Simulation summary

When the H_O substitutional defect in the TiN(111)/m-HfO2(001)/TiN(111) heterostructure (d = 2.0 Å from the electrode's outermost plane, interface 1, 2 Hf + 1 Ti coordination, 6.3×10¹³ cm^-2) is calculated with DFT-r2SCAN (remark: one site in one model), the number of Bader electrons that the electrode gains from the defect is 0.08, the length of the H atom's shortest bond, to Ti is 1.93 Å and the Bader charge of the H atom is -0.72 e.

When Al_Hf in a stack of (001)-oriented m-HfO2 between (001)-oriented TaN electrodes (distance to the outermost electrode plane 8.8 Å, interface 2, in HfO2 (monoclinic), coordination 7 O, sheet density 7.5×10¹³ cm⁻²) is calculated with DFT-HSE06 (remark: one site in one model; another charge is nearly as low), the number of Bader electrons that the electrode gains from the defect is 0.07, the length of the Al atom's shortest bond, to O is 1.83 Å and the Bader charge of the Al atom is 2.58 e.

We ran DFT-HSE06 on substitutional nitrogen on the oxygen site in an orthorhombic Hf0.5Zr0.5O2 capacitor with TiN(111) top and bottom electrodes ((2 Hf, 1 Zr)-coordinated site in the orthorhombic Hf0.5Zr0.5O2 film, 8.8 Å off the outer plane of electrode atoms at interface no. 2, 6.3×10¹³ defects per cm²) (remark: one site in one model; run without spin) and found that its number of Bader electrons that the electrode gains from the defect is -0.08, its length of the N atom's shortest bond, to Zr is 2.04 Å and its Bader charge of the N atom is -1.74 e.

We ran DFT-r2SCAN on Si_Hf in a stack of (001)-oriented m-HfO2 between (001)-oriented Ti3AlC electrodes (2.9 Å from the outermost electrode plane at interface 1, site bonded to 6 O, 7.5×10¹³ cm⁻²) (remark: one site in one model) and found that its number of Bader electrons that the electrode gains from the defect is 0.10, its length of the Si atom's shortest bond, to O is 1.63 Å and its Bader charge of the Si atom is 3.31 e.

We ran LAK on F on O's site in a stack of amorphous HfO2 between Pt(111) electrodes (9.0 Å from the electrode's outer plane at interface 1, in the amorphous HfO2, at a site bonded to 4 Hf, 9.9×10¹³ per cm²) (remark: one site in one model; run without spin) and found that its number of Bader electrons that the electrode gains from the defect is 0.48 and its Bader charge of the F atom is -0.83 e.

We ran DFT-HSE06 on N on O's site in a stack of amorphous HfO2 between W(110) electrodes with 6.2 more O per nm² (d = 1.3 Å from the electrode's outermost plane, interface 1, 1 Hf + 2 W coordination, 8.8×10¹³ cm^-2) (remark: one site in one model) and found that its number of Bader electrons that the electrode gains from the defect is -0.35 and its Bader charge of the N atom is -1.57 e.

When an oxygen vacancy in a stack of (010)-oriented monoclinic ZrO2 between two TiN(001) electrodes (d = 2.0 Å from the electrode's outermost plane, interface 1, 1 Ti + 2 Zr coordination, 9.2×10¹³ cm^-2) is calculated with DFT-HSE06 (remark: one site in one model), the number of Bader electrons that the electrode gains from the defect is 0.43.

When substitutional La at the Al site in an amorphous Al2O3 stack between TaN(001) electrodes with 4.8 extra O/nm² (2.6 Å from the outermost electrode plane at interface 1, site bonded to 4 O, 8.0×10¹³ cm⁻²) is calculated with DFT-r2SCAN (remark: one site in one model), the number of Bader electrons that the electrode gains from the defect is 0.06, the length of the La atom's shortest bond, to O is 2.23 Å and the Bader charge of the La atom is 2.12 e.

We ran DFT-PBEsol on Ti on Al's site in a stack of amorphous Al2O3 between Mo(110) electrodes with 6.2 more O per nm² (2.3 Å from the electrode's outer plane at interface 1, at a site bonded to 5 O, 8.9×10¹³ per cm²) (remark: one site in one model; includes another atom's leaving its site) and found that its number of Bader electrons that the electrode gains from the defect is 0.25 and its Bader charge of the Ti atom is 1.84 e.

We ran DFT-PBEsol on O interstitial in a TaC(001)/monoclinic HfO2(001)/TaC(001) stack (2.6 Å from the outermost electrode layer at interface 1, areal density 7.5×10¹³ cm⁻²) (remark: one site in one model; the defect moves or rebonds away from this site) and found that its number of Bader electrons that the electrode gains from the defect is -0.85 and its Bader charge of the O atom is -1.20 e.

We ran DFT-PBEsol on Ru on Si's site in a stack of amorphous SiO2 between Ru(0001) electrodes with 1.1 more O per nm² (2.1 Å from the outermost electrode plane at interface 1, site bonded to 4 O, 10.5×10¹³ cm⁻²) (remark: one site in one model; includes another atom's leaving its site) and found that its number of Bader electrons that the electrode gains from the defect is -0.84 and its Bader charge of the Ru atom is 0.79 e.

When an O vacancy in a stack of orthorhombic Hf0.5Zr0.5O2 between W(001) electrodes with 6.0 more O per nm² ((2 Hf, 1 Zr)-coordinated site in the orthorhombic Hf0.5Zr0.5O2 film, 3.9 Å off the outer plane of electrode atoms at interface no. 2, 7.5×10¹³ defects per cm²) is calculated with LAK (remark: one site in one model), the number of Bader electrons that the electrode gains from the defect is 0.88.